clean (100) facet of TiN, ordered monolayer of the sulfonic acid C8H18O3S (R-SO3H → RSO3* + ½ H2, R = octyl) by rev-vdW-DF2 (remark: this kind of calculation missed its lab check) -> most stable coverage by energy per molecule (among 3.2, 3.74 and 4.48) 3.20 molecules/nm²
pristine (111) facet of Al, ordered monolayer of the thiol C11H24S (R-SH → RS* + ½ H2, R = undecyl) by r²SCAN+rVV10 on rev-vdW-DF2 geometries (remark: this kind of calculation missed its lab check) -> most stable coverage by energy per molecule (among 3.63, 4.15 and 4.84) 3.63 molecules/nm²
pristine (100) facet of Cu, ordered monolayer of the carboxylic acid C8H8O2 (R-COOH → RCOO* + ½ H2, R = benzyl) by r²SCAN+rVV10 on rev-vdW-DF2 geometries (remark: this kind of calculation missed its lab check) -> most stable coverage by energy per molecule (among 3.94, 4.51 and 5.26) 3.94 molecules/nm²
pristine (110) facet of Nb, ordered monolayer of the carboxylic acid C13H26O2 (R-COOH → RCOO* + ½ H2, R = dodecyl) by BEEF-vdW on rev-vdW-DF2 geometries (remark: this kind of calculation missed its lab check; at one density or more, a carboxylate has bent over, and binds through its carbon too) -> most stable coverage by energy per molecule (among 3.72, 4.34 and 5.21) 3.72 molecules/nm²
clean Ta-terminated θ-TaN(0001), ordered monolayer of the thiol C4H10S (R-SH → RS* + ½ H2, R = butyl) by r²SCAN+rVV10 on rev-vdW-DF2 geometries (remark: this kind of calculation missed its lab check) -> most stable coverage by energy per molecule (among 3.84, 4.48 and 5.38) 4.48 molecules/nm²
clean (100) facet of TiC, ordered monolayer of the phosphonic acid C8H19O3P (R-PO(OH)2 → RPO3H* + ½ H2, R = octyl) by r²SCAN+rVV10 on rev-vdW-DF2 geometries (remark: this kind of calculation missed its lab check) -> most stable coverage by energy per molecule (among 3.06, 3.57 and 4.29) 3.57 molecules/nm²
bare monoclinic ZrO$_{2}$(001) substrate, ordered monolayer of the alcohol C10H5F17O (R-OH → RO* + H*, R = 1H,1H,2H,2H-perfluorodecyl, H* on a surface anion) by BEEF-vdW on rev-vdW-DF2 geometries (remark: this kind of calculation missed its lab check; at one density or more, the reference surface relaxed to a lower form) -> most stable coverage by energy per molecule (among 1.86, 2.48 and 3.73) 1.86 molecules/nm²
clean (10$\bar{1}$0) facet of AlN, ordered monolayer of the phosphonic acid C18H39O3P (R-PO(OH)2 → RPO3H* + H*, R = octadecyl, H* on a surface anion) by optB88-vdW on rev-vdW-DF2 geometries (remark: this kind of calculation missed its lab check; at one density or more, protons moved, so the layer isn't quite the equation's product; at one density or more, the molecules pull a cation off the surface, and may etch it) -> most stable coverage by energy per molecule (among 2.59, 3.24 and 4.32) 3.24 molecules/nm²
pristine (110) facet of Ta, ordered monolayer of the phosphonic acid C6H7O3P (R-PO(OH)2 → RPO3* + H2, R = phenyl) by r²SCAN+rVV10 on rev-vdW-DF2 geometries (remark: this kind of calculation missed its lab check) -> most stable coverage by energy per molecule (among 3.72, 4.35 and 5.21) 3.72 molecules/nm²
pristine (0001) facet of Ru, ordered monolayer of the carboxylic acid C19H38O2 (R-COOH → RCOO* + ½ H2, R = octadecyl) by BEEF-vdW on rev-vdW-DF2 geometries (remark: this kind of calculation missed its lab check) -> most stable coverage by energy per molecule (among 3.97, 4.54 and 5.29) 5.29 molecules/nm²
pristine (110) surface of rutile SnO$_{2}$, ordered monolayer of the sulfonic acid C6H6O3S (R-SO3H → RSO3* + H*, R = phenyl, H* on a surface anion) by rev-vdW-DF2 (remark: this kind of calculation missed its lab check; sensitive to the slab's thickness; at one density or more, not every molecule is bonded to the surface) -> most stable coverage by energy per molecule (among 2.33, 3.11 and 4.66) 2.33 molecules/nm²
4H-SiC(0001), with one OH on each top Si atom, ordered monolayer of the silanetriol C7H10O3Si (O-H* + R-Si(OH)3 → O-Si(OH)2R* + H2O, R = benzyl) by rev-vdW-DF2 (remark: this kind of calculation missed its lab check; on the hexagonally stacked one of this polytype's two terraces; the silanes aren't cross-linked) -> most stable coverage by energy per molecule (among 3.49, 4.07 and 4.88) 3.49 molecules/nm²